α-cristobalite SiO2(101) with 4.9 F per nm², ligand transfer F* + SiCl2(CH3)2 → Cl* + SiFCl(CH3)2, which hands Cl to a top Si atom (originally bonded to 3 O and 1 F), 1.63 nm² cell by ωB97M-V//r²SCAN+rVV10 (remark: not checked against measurements) -> adsorption energy of the reactant in the initial state, negative when bound -0.43 eV, ΔE_rxn (separated reactants → separated products) 0.05 eV, energy of the adsorbed product state with respect to the separated reactants -0.28 eV, desorption energy of the product molecule 0.33 eV
4H-SiC(000-1) with bilayer-height steps and H termination away from the reaction site, reaction H(g) + CH3* → CH2* + H2(g) (abstraction by a radical) at a surface Si atom at a step's edge, H* on an Si next to the site, 2.62 nm² cell by RPBE//r²SCAN+rVV10 (remark: not checked against measurements) -> ΔE_ads before reaction (negative if bound) 0.09 eV, ΔE_rxn from the separated reactants to the separated products -0.30 eV, pre-desorption reaction energy, from separated reactants to adsorbed products -0.29 eV, desorption energy E_des (gaseous product) -0.01 eV
clean Si(001)-2×1, reaction SiH3CH3(g) → SiH2CH3* + H* (dissociative adsorption; SiH2CH3 goes to the Ge atom and H to the Si atom) at neighbouring atoms of two dimers in one row (bare Si and bare Ge), 2.36 nm² cell by RPBE//r²SCAN+rVV10 (remark: not checked against measurements) -> ΔE_ads before reaction (negative if bound) 0.00 eV
dimerized Si(100)-(2×1) with one terminal Si-H bond per dimer atom, etch step (*Si)2(*SiH)Si(OCH3) + HF(g) → (*Si)2SiF(OCH3) + *SiH2 (HF breaking the Si-Si dimer bond), 1.18 nm² supercell by rev-vdW-DF2//r²SCAN+rVV10 (remark: not checked against measurements) -> energy of adsorption before reaction (negative = favourable) -0.47 eV, reaction energy ΔE_r (product relative to isolated reactants) -1.36 eV
Ge(111) with one Cl bonded to every outermost Ge atom, etch step (*Ge)2GeCl2 + HCl(g) → (*Ge)GeCl3 + *GeH (HCl breaking the Ge-Ge back bond; once the site has reacted with 1 HCl), surface unit cell of 1.25 nm² by HSE06-D3(BJ)//r²SCAN+rVV10 (remark: not checked against measurements; includes the strain of a crowded layer) -> adsorption energy of the reactant in the initial state, negative when bound -0.18 eV, E_rxn at the lowest-energy site found, separated reactants → product 0.44 eV
hydroxylated monoclinic ZrO2(-111), with 4.5 bridging OH per nm², reaction O-H* + MoO2Cl2 → O-MoO2Cl* + HCl (first ligand exchange), 1.33 nm² cell by RPBE//r²SCAN+rVV10 (remark: not checked against measurements) -> ΔE_ads before reaction (negative if bound) -0.51 eV, ΔE_rxn from the separated reactants to the separated products -0.74 eV, pre-desorption reaction energy, from separated reactants to adsorbed products -0.78 eV, desorption energy E_des (gaseous product) 0.05 eV
α-Al2O3(0001) slab with a fluorinated surface holding 10.2 F per nm², ligand transfer F* + HCl → Cl* + HF, which hands Cl to a top Al atom (originally bonded to 2 O and 2 F), surface unit cell of 1.37 nm² by rev-vdW-DF2//r²SCAN+rVV10 (remark: not checked against measurements; the starting site has a lower form) -> adsorption energy of the reactant in the initial state, negative when bound -0.33 eV, ΔE_rxn (separated reactants → separated products) 0.20 eV, energy of the adsorbed product state with respect to the separated reactants 0.05 eV, desorption energy of the product molecule 0.16 eV
bare Mo(110), etch step NF3(g) → F (on 3 Mo) + NF2 (on 1 Mo) (NF3 breaking its N-F bond), 1.12 nm² cell by rev-vdW-DF2//r²SCAN+rVV10 (remark: not checked against measurements) -> adsorption energy of the reactant in the initial state, negative when bound -0.40 eV, ΔE from the separated reactants to the product -4.13 eV
(0001) surface of β-Si3N4 terminated by NH2 (6.0 nm⁻²) and NH (6.0 nm⁻²), etch step (*N)2(*NH)SiCl + HF(g) → (*N)2SiClF···*NH2 (HF adding across the Si-N back bond (to *NH)), 1.50 nm² supercell by RPBE//r²SCAN+rVV10 (remark: not checked against measurements) -> energy of adsorption before reaction (negative = favourable) -0.42 eV, reaction energy ΔE_r (product relative to isolated reactants) 0.78 eV, ΔE_r for the best of the sites examined (separated reactants to product) 0.72 eV
hydroxylated monoclinic-phase HfO2 (-111), OH site density 2.3 per nm² terminal plus 2.3 per nm² bridging, reaction O-H* + GaEt3 → O-GaEt2* + C2H6 (first ligand exchange), surface cell area 1.31 nm² by RPBE//r²SCAN+rVV10 (remark: not checked against measurements) -> ΔE_ads before reaction (negative if bound) 0.31 eV, reaction energy ΔE, separated reactants → separated products, at the most favorable site found -1.24 eV
(100) surface of δ-ZnCl2, ligand transfer Cl* + H(Me2amd) → Me2amd* + HCl (Me2amd = N,N'-dimethylacetamidinate), which hands Me2amd to a top Zn atom (originally bonded to 4 Cl), surface unit cell of 1.82 nm² by rev-vdW-DF2//r²SCAN+rVV10 (remark: not checked against measurements) -> adsorption energy of the reactant in the initial state, negative when bound -1.02 eV, ΔE (separated reactants → separated products, most stable surface structure found) 0.27 eV